Calculated properties

At the r2SCAN level, ZrPtZn in Pnma, orthorhombic shows a formation energy of -0.88 eV atom⁻¹. According to r2SCAN, FeIn17Mo3O36 in P1, triclinic has a formation energy of -1.86 eV atom⁻¹. At the r2SCAN level, Ba5BiIr4O18 in P1, triclinic shows a formation energy of -1.75 eV atom⁻¹. At the r2SCAN level, Y6ZnBi2 in P-62m, hexagonal shows a formation energy of -0.63 eV atom⁻¹. According to r²SCAN+U, nickel sulfate in Cmcm, orthorhombic has a formation energy of -1.52 eV atom⁻¹. As measured, NiSO4 (Cmcm) has a formation enthalpy of -213 kcal/mol (298 K, dissociation pressure). According to HSE06, ordered BaZr0.125Ti0.875O3 in I4mm, tetragonal has a formation energy of -3.25 eV atom⁻¹. According to r2SCAN, Y4Bi2O in I4/mmm has a formation energy of -1.45 eV atom⁻¹. At the r²SCAN+rVV10 level, Na2Pb3S4 in C2/m shows a formation energy of -0.84 eV atom⁻¹. According to r2SCAN, tetragonal scheelite BiVO4 in I41/a has a formation energy of -2.12 eV atom⁻¹. According to r²SCAN+rVV10, BiCu3Se4 in I-42m has a formation energy of -0.21 eV atom⁻¹. According to r²SCAN+rVV10, rocksalt lutetium monotelluride has a formation energy of -1.26 eV atom⁻¹. At the r2SCAN level, NbReSi in P-62m, hexagonal shows a formation energy of -0.56 eV atom⁻¹. At the PBEsol level, Zr4AlC2 in Cmcm, orthorhombic shows a formation energy of -0.68 eV atom⁻¹. According to r2SCAN, Mn6AlSi in C2/m, monoclinic has a formation energy of -0.20 eV atom⁻¹. At the r²SCAN+rVV10 level, orthorhombic distrontium germanide shows a formation energy of -0.67 eV atom⁻¹. According to revTPSS, YZrN2 in R-3m, rhombohedral has a formation energy of -1.88 eV atom⁻¹.